First-principles data

β-Si3N4(0001) with 6.0 NH2 and 6.0 NH per nm², etch step (*N)SiF3 + H2O(g) + H2O(g) → *NH + H2O(g) + SiF3(OH)(g) (H2O breaking the last Si-N back bond, with a second H2O as the proton's relay; once the site has reacted with 2 HF; the site also has a dative bond), 1.50 nm² cell | transition-state theory on RPBE//r²SCAN+rVV10 (remark: r2SCAN+rVV10 missed its lab check on barriers; a higher saddle may lie on the way; other bonds change too; the reference surface relaxed to a lower form) | log10 of the rate constant of crossing the barrier in s⁻¹ (from the adsorbed state, 25 °C): -10.5 | log10 of the rate constant of crossing the barrier in s⁻¹ (from the adsorbed state, 250 °C): -1.7
clean (010) surface of orthorhombic NiSi (Pnma, b < a and b < c), reaction Ru(tmm)(CO)3 → Ru(tmm)(CO)2* + CO* (Ru(tmm)(CO)3 = tricarbonyl(trimethylenemethane)ruthenium) at a full inhibitor layer of (dimethylamino)trimethylsilane (bound by SiMe3(NMe2) → SiC5H14N* + ½ H2; 0.9 per nm²), 1.13 nm² of surface per supercell | optB88-vdW//r²SCAN+rVV10 (remark: not checked against measurements; the slab has a lower form) | transition-state energy (relative to the separated reactants): -0.67 eV | activation barrier (from the adsorbed state): 0.18 eV | shift of the transition-state energy by the inhibitor (inhibited less uninhibited surface, each at its best site): 0.46 eV | reaction energy (from the separated reactants to the adsorbed products): -1.72 eV